r2SCAN+rVV10 run on RbAuUTe₃ [Cmcm] finished: magnetic moment = 0.00 Bohr magnetons per atom
DFT (r2SCAN) run on CaCu₂Si₂ [I4/mmm] finished: reflectance at a wavelength of 450 nm = 38 %, reflectance at a wavelength of 550 nm = 33 %, reflectance at a wavelength of 633 nm = 44 %, reflectance at a wavelength of 650 nm = 46 %
DFT (r2SCAN) run on Ba5IrAu2 [C2/c] finished: mean Bader effective charge Q_B of Ba = 1.01 e, mean Bader effective charge Q_B of Ir = -1.90 e, mean Bader effective charge Q_B of Au = -1.58 e
r2SCAN+U run on NiGa₂MoO₆ [C2/c] finished: elastic stiffness constant C46 = 14.9 GPa
r2SCAN+rVV10 run on C₁₂H₉ClMnN₈ [P1̄] finished: effective hole mass m_h parallel to [101̄] = 18 mₑ
DFT (r2SCAN) run on Ti5Al [P-62m] finished: mean Bader effective charge Q_B of Ti = 0.24 e, mean Bader effective charge Q_B of Al = -1.17 e
DFT (r2SCAN) run on BaPd(SO4)2 [C2/m] finished: unsigned quadrupole coupling constant (QCC) of S = 4.59 MHz, maximum sulfur nuclear quadrupole resonance (NQR) frequency = 2.41 MHz
DFT (r2SCAN) run on MgSc₃Hf₂N₆ [C2/m] finished: electric field gradient V_zz at Mg = 0.17 ×10²¹ V/m², η of the EFG at Mg = 0.16, unsigned quadrupole coupling constant (QCC) of Mg = 0.817 MHz, maximum magnesium nuclear quadrupole resonance (NQR) frequency = 0.244 MHz, electric field gradient V_zz at Hf = -3.04 ×10²¹ V/m², η of the EFG at Hf = 0.52